DFT results

[HSE06] elemental silicon, complex formed by a sulfur substitutional and an aluminum substitutional, charge 0, spin 1/2, about Cs symmetry, nucleus: Si with 4 Si at 2.35 to 2.36 Å, 3.65 Å from the atom with the most spin, mean of 2 alike (remark: the isotropic part lacks core polarization): ²⁹Si isotropic hyperfine coupling constant = -34.2 MHz, anisotropic HF interaction constant b for ²⁹Si (defined by A∥ = a + 2b) = -2.05 MHz
[HSE06] 4H-carborundum, complex formed by the carbon vacancy and a substitutional germanium impurity at the silicon site, 4H polytype, charge +1, spin 1/2, on the hexagonal site of Si and the quasi-cubic site of C, about Cs symmetry, nucleus: Si with 3 C at 1.84 to 1.89 Å, 3.27 Å from the atom with the most spin (remark: the isotropic part lacks core polarization): ²⁹Si isotropic hyperfine coupling constant = -87.5 MHz, anisotropic HF interaction constant b for ²⁹Si (defined by A∥ = a + 2b) = -13.6 MHz